Q: What does ωB97X-D3(BJ) give for gaseous OsO3F2 (name: difluorotrioxoosmium)?
A: The Os-O distance (center to ligand) is 1.677 Å, the Os-F distance (center to ligand) is 1.880 Å, the F-Os-F angle is 180 degrees, the F-Os-O angle is 90 degrees and the O-Os-O angle is 120 degrees.